Simulation summary

[RPBE] cubic scandium trialuminide (Al3Sc) in Pm-3m, #221, Mg_Al (remark: not checked against measurements): formation energy relative to that of Mg's most stable site (extreme Al-rich limit, where a native defect costs no energy) = 0.64 eV, formation energy relative to that of Mg's most stable site (extreme Sc-rich limit, where a native defect costs no energy) = 0.00 eV, formation energy relative to that of Mg's most stable site (chemical potentials midway between their two extremes) = 0.00 eV
[ωB97M-V//ωB97X-D3(BJ)] gas-phase dissociation YH(NHMe)2⁺ → YH(NHMe)⁺ + NHMe (remark: not checked against measurements): dissociation energy at 0 K = 1.89 eV
[r2SCAN+rVV10] HfO2 with the monoclinic P21/c structure, Sm acceptors on 6.25% of the cation sublattice, O-site vacancies (1.56%) providing charge compensation, stress-free, one quasi-random Hf30Sm2O63 cell: effective coordination number of Sm = 6.8, mean bond length of Sm = 2.310 Å, effective coordination number of Hf = 6.6, mean bond length of Hf = 2.124 Å, effective coordination number of O = 3.4, mean bond length of O = 2.131 Å
[RPBE//rev-vdW-DF2] scission of surface-bound Ti(HF)NF2 into surface-bound TiNF2 and HF on the N/Ti termination of TiN(100) (remark: a bond is so stretched that an adsorbate may be little more than its pieces; freeing the products takes more than this barrier; a reactant or product has no intact minimum): activation barrier from the adsorbed reactant = 0.01 eV
[r2SCAN+rVV10] isolated Pt adatom on Pt(111) with 0.25 ML O (remark: this method missed its lab check on metal adatoms; the adatom is metastable, as it's lower once it enters or rearranges the surface; the program warned about an electronic state; the added element's arrangement is assumed): adsorption energy from the free atom (negative if bound) = -4.253 eV
[PBEsol ΔSCF on r2SCAN+rVV10 geometries] bare Cu(111) slab, surface Cu atom (bonded to 9 Cu, and to O of the adsorbate; 0.1 Å above the adsorbate-free surface's top heavy atom; one of 2 alike) beside intact adsorbed Si(nPr)(OMe)3, coverage 0.67 per nm² (remark: its lab check passed, but had no case like this): core-level Cu 2p3/2 binding energy (from the Fermi level, calibrated to one measured line) = 932.46 eV, core-level Cu 2p3/2 binding-energy shift (relative to the substrate's own line) = -0.35 eV
[RPBE//r2SCAN+rVV10] hydrogen-passivated silicon (001) 2×1 surface at −1.5% strain parallel to the surface, reaction SiCl2(g) + H* → SiHCl2* (insertion in a surface bond) at a surface Si atom, 2.29 nm² cell (remark: not checked against measurements): adsorption energy before reaction (negative if bound) = 0.34 eV, reaction energy (from the separated reactants to the product) = -1.07 eV
[LC-ωPBE-D3(BJ)/SMD//B3LYP-D4 with no outer waters] aqueous conversion of [Ru(C7H4O3)(H2O)4]⁺ (octahedral, doublet, ligand bound by 1 carboxyl O and 1 phenolic O) to [Ru(C7H5O3)(OH)(H2O)4]⁺ (octahedral, doublet, ligand bound by 1 carboxyl O, protonated at phenolic O), balanced by liquid water; ligand, in any protonation state: salicylate (remark: not checked against measurements): standard Gibbs energy change at 25 °C = 14.9 kJ/mol